{"compound": "Cu1 Ga4 Rh3 Sr2", "space_group": "P-4m2, #115", "system": "neutral Rh-on-Ga antisite defect (Rh_{Ga}) (site 3 of 3), 30 atoms per supercell", "method": "HSE", "density of states within about 0.4 eV of the Fermi level [states/eV per atom]": 0.421}
{"compound": "RuIr3", "space_group": "P63/mmc", "system": "Mn substituting for Ru, 1 in 6", "method": "GGA-PBEsol", "density of states within about 0.4 eV of the Fermi level [states/eV per atom]": 1.060, "spin polarisation near the Fermi level [%]": 4.43, "net spin moment of the cell [μB]": 2.128, "largest spin moment on one atom [μB]": 2.568}